Computed values

| Crystal | Case | Method | Remark | Result |
|---|---|---|---|---|
| gas-phase reaction Sn(OEt)4 + HF → SnF(OEt)3 + EtOH | - | ωB97M-V//PBE0-D3(BJ) | not checked against measurements; the saddle lies below the separated products; the reactants first form a complex; the barrier from the reactants' complex may be much higher | one-step barrier height in enthalpy at 298 K with respect to the free reactants -35.9 kJ/mol; ΔG‡ (298 K, 1 bar), one step, relative to separated reactants 9 kJ/mol; ΔG‡ (500 K, 1 bar), one step, relative to separated reactants 39 kJ/mol; ΔG‡ (700 K, 1 bar), one step, relative to separated reactants 69 kJ/mol |
| gas-phase oxidative addition Ir(EtCp) + HI → IrH(EtCp)I | - | ωB97M-V//ωB97X-D3(BJ) | this method missed its lab check on activation energies; strong spin-orbit coupling is left out | Δ‡H at 298 K (triplet PES, referenced to separated reactants) -100.4 kJ/mol |
| gas-phase reaction InCl3 + H2S → InCl2(SH) + HCl | - | ωB97M-V//PBE0-D3(BJ) | not checked against measurements; the saddle lies below the separated products; the barrier from the reactants' complex may be much higher | one-step barrier height in enthalpy at 298 K with respect to the free reactants 2.3 kJ/mol; ΔG‡ (298 K, 1 bar), one step, relative to separated reactants 45 kJ/mol; ΔG‡ (500 K, 1 bar), one step, relative to separated reactants 75 kJ/mol; ΔG‡ (700 K, 1 bar), one step, relative to separated reactants 104 kJ/mol |
| the gas-phase reaction ZrCp2(NMe2)2 → ZrCp2H(NMe2) + MeN=CH2 | - | ωB97M(2)//PBE0-D3(BJ) | not checked against measurements | one-step enthalpy of the transition state relative to the reactants at 298 K 201.9 kJ/mol |
| gas-phase reaction Si(CH3)3(N(CH3)2) + B(OH)(OSiH3)2 → Si(CH3)3(OB(OSiH3)2) + HN(CH3)2 | second reactant: a molecular model of boron's hydroxyl; surface modeled: silica | r2SCAN-D4//ωB97X-D3(BJ) | not checked against measurements; part of the path wasn't followed, so the barrier may be higher | enthalpy of activation at 298 K (singlet pathway, from separated reactants) 34.4 kJ/mol |
| the gas-phase reaction Mo(iPr-amd)3 + H2 → MoH(iPr-amd)2 + HiPr-amd | iPr-amd: N,N'-diisopropylacetamidinato | PBE0-D3(BJ) | not checked against measurements; the saddle lies below the separated products; oxidative addition wasn't searched | one-step barrier height in enthalpy at 298 K with respect to the free reactants 98.4 kJ/mol; entropy of activation at 298 K and 1 bar (elementary step, from separated reactants) -130 J/(mol K) |
| gas-phase reaction Si(CH3)3(NHSi(CH3)3) + cyclo[CH2SiH2CH2SiH2] → Si(CH3)3(CH2SiH2CH2SiH2NHSi(CH3)3) | second reactant: a molecular model of a carbosilane ring of two Si; surface modeled: a low-k organosilicate | PBE0-D3(BJ)//ωB97X-D3(BJ) | not checked against measurements | enthalpy of activation at 298 K (singlet pathway, from separated reactants) 151.6 kJ/mol |
| gas-phase reaction Al(N(CH3)2)2I → AlH(N(CH3)2)I + CH3NCH2 | - | CCSD(T)//PBE0-D3(BJ) | the same calculation in ωB97M-V missed its lab check on main-group barriers | Eyring activation enthalpy at 298 K (single step) 177.2 kJ/mol |
| gas-phase reaction AlHMe2 + HF → AlHMeF + CH4 | - | PBE0-D3(BJ) | not checked against measurements; the reactants first form a complex; the barrier from the reactants' complex may be much higher | one-step barrier height in enthalpy at 298 K with respect to the free reactants -31.1 kJ/mol; entropy of activation at 298 K and 1 bar (elementary step, from separated reactants) -139 J/(mol K) |
| gas-phase reaction cyclo[CH(SiH3)CHCHCHCH] → cyclo[C(SiH2)CHCHCHCH] + H2 | - | r2SCAN-D4//PBE0-D3(BJ) | the same calculation in ωB97M-V missed its lab check on main-group barriers | Eyring activation enthalpy at 298 K (single step) 283.0 kJ/mol |
| gas-phase silylation reaction MoO$_2$Cl$_2$ + SiH$_2$Cl$_2$ → MoO$_2$(SiHCl$_2$)Cl + HCl | - | PBE0-D3(BJ)//ωB97X-D3(BJ) | not checked against measurements | enthalpy of activation at 298 K (singlet pathway, from separated reactants) 148.3 kJ/mol |
| the gas-phase reaction TiCl3(NEt2) → TiHCl3 + EtN=CHMe | - | PBE0-D3(BJ) | not checked against measurements; the saddle lies below the separated products | one-step enthalpy of the transition state relative to the reactants at 298 K 195.7 kJ/mol; single-step entropy of activation, ΔS‡, at 298 K and 1 bar -13 J/(mol K) |
| gas-phase reaction HCl + cyclo[OSiH2OSiH2OSiH2OSiH2] → HOSiH2OSiH2OSiH2OSiH2Cl | second reactant: a molecular model of a siloxane ring of four Si; surface modeled: silica | CCSD(T)//ωB97X-D3(BJ) | not checked against measurements; part of the path wasn't followed, so the barrier may be higher | enthalpy of activation at 298 K (singlet pathway, from separated reactants) 88.7 kJ/mol |
| gas-phase reaction CoCp2 + SiH(NH2)3 → CoHCp + Si(NH2)3(cyclo[CHCHCHCHCH]) | second reactant: a molecular model of a hydride on nitride; surface modeled: silicon nitride | ωB97M-V//ωB97X-D3(BJ) | not checked against measurements; the saddle lies below the separated products; another of the model's groups binds in the highest saddle, which may lie too low | enthalpy of activation at 298 K relative to the separated reactants on the quartet path 91.6 kJ/mol |
| the gas-phase reaction SiF(CH3)3 → Si(CH2)(CH3)2 + HF | - | CCSD(T)//PBE0-D3(BJ) | the same calculation in ωB97M-V missed its lab check on main-group barriers; the saddle lies below the separated products | Eyring activation enthalpy at 298 K (single step) 347.0 kJ/mol |
| gas-phase reaction PH2Cl → PH + HCl | - | r2SCAN-D4//ωB97M-V | not checked against measurements; the products need a change of spin | one-step enthalpy of the transition state relative to the reactants at 298 K 284.5 kJ/mol |